## TiMnFe$_{2}$Ir$_{2}$Al$_{2}$ (I-4)
DFT-PBEsol results
volume: 12.7 Å³/atom